{"formula": "SiClN(CH3)2 adsorbed on δ-Ni2Si(100) (b < a < c setting) with Ni termination", "xc": "rev-vdW-DF2", "net Bader charge on the adsorbate [e]": 0.18, "work function change on adsorption (one adsorbate per 1.05 nm²) [eV]": -0.54, "highest harmonic wavenumber of the adsorbate [cm-1]": 3051}
{"formula": "(110) surface of ZnF2", "case": "reaction Zn* + 2 F* + 2 C2H6(g) → Zn vacancy + Zn(C2H5)2(g) + 2 HF(g) at a top Zn atom (originally bonded to 5 F), A = 1.65 nm² per surface cell", "xc": "RPBE//r2SCAN+rVV10", "remark": "r2SCAN+rVV10 missed its lab check on which materials etch", "overall reaction energy per atom removed [eV]": 3.78}
{"formula": "the gas-phase ligand exchange TiF4 + Al(CH3)2Cl → TiClF3 + Al(CH3)2F", "xc": "ωB97X-D3(BJ)", "Ti-F distance (reacting bond in the first reactant) [Å]": 1.74, "Ti-F Mayer bond order (reacting bond in the first reactant)": 0.98, "Hirshfeld charge on the Ti in the first reactant [e]": 0.84, "Al-Cl distance (reacting bond in the second reactant) [Å]": 2.11, "Al-Cl Mayer bond order (reacting bond in the second reactant)": 1.14, "Hirshfeld charge on the Al in the second reactant [e]": 0.58}
{"formula": "vulcanite CuTe", "sg": "Pmmn", "case": "r2SCAN structure, axes a < b < c", "xc": "r²SCAN", "remark": "without dispersion, so weakly bound layers or chains may lie too far apart; the lattice has imaginary phonons at 295 K in one or more functionals", "product ρλ of resistivity and mean free path (constant mean free path, along a) [×10⁻¹⁶ Ω m²]": 9.25, "product ρλ of resistivity and mean free path (constant mean free path, along b) [×10⁻¹⁶ Ω m²]": 13.4, "product ρλ of resistivity and mean free path (constant mean free path, along c) [×10⁻¹⁶ Ω m²]": 662, "product ρλ of resistivity and mean free path (constant mean free path, from the conductivity's mean over directions) [×10⁻¹⁶ Ω m²]": 16.3}
{"formula": "the reaction CH3C(C)CCH2* → CH3C(C)CCH* + H* on Ru(0001)", "xc": "r2SCAN+rVV10//rev-vdW-DF2", "remark": "the same calculation in rev-vdW-DF2 missed its lab check", "activation barrier from the adsorbed reactant [eV]": 0.34}
{"formula": "CCCHCO* dissociation into CHCC* and CO* on Co(0001)", "xc": "RPBE//rev-vdW-DF2", "remark": "not checked against measurements", "reaction energy (each species adsorbed separately) [eV]": -0.38}
{"formula": "adsorbate-free Pt(111)", "case": "one impact of a neutral 14.3 eV Xe atom, impact at 45° to the surface normal on a slab at 0 K, incoming line at perpendicular distances of 1.71 and 0.47 Å from two uppermost Pt atoms", "xc": "r2SCAN molecular dynamics", "remark": "not checked against measurements; one trajectory, not a mean", "number of the slab's bonds left broken": 0.00}
{"formula": "AlN(0001) with 75% of the surface Al atoms terminated by NH2 and 25% by NH3, after replacement of 3.0 NH2/nm² with Br", "case": "A = 1.00 nm² per surface cell", "xc": "r2SCAN+rVV10", "remark": "a rebuilt layer, which a real surface needn't reach; from a provisional projection; the polar slab has an unscreened field", "mean ICOHP of the intact back bonds to N before the modification (surface Al bonded to 1 Br of the added atoms) [eV]": -5.72, "mean ICOHP of the intact back bonds to N after the modification (surface Al bonded to 1 Br of the added atoms) [eV]": -5.73}
{"formula": "single-layer α-In2Se3", "case": "at -2% biaxial strain, in a form with sixfold metals and the middle anion moved along a lattice vector, on the polar form's lattice", "xc": "GGA-PBEsol", "remark": "not checked against measurements", "energy relative to the polar form [meV per 5-atom cell]": -51.16}
{"formula": "extra Cu atom in PSG with P:Si = 1:8", "case": "for q = -1, averaged over cells with only the lowest-energy site of each counted", "xc": "r²SCAN", "remark": "the glass is a bond-switching model", "Bader charge of Cu [e]": 0.44, "net spin moment [μB]": 0}
{"formula": "gas-phase ion-pair dissociation e⁻ + IrOCl → IrO⁺ + Cl⁻ + e⁻", "xc": "B2GP-PLYP-D3(BJ)//ωB97X-D3(BJ)", "remark": "not checked against measurements", "thermochemical threshold energy at 0 K [eV]": 10.21}
{"formula": "a-SiCN:H with 21 at.% H (modeled as Si46N32C26H28)", "case": "one NH3 molecule, at the minimum-energy site of one simulation cell, centre 1.89 Å from the closest atom of the guest-free glass, closest contact H···H = 1.30 Å", "xc": "rev-vdW-DF2 on r2SCAN+rVV10 geometries", "remark": "not checked against measurements; the glass is a bond-switching model; bonds of the glass change; for the intact gas, which may also react with the glass", "solution energy (from the free gas, negative if bound) [eV]": -0.44}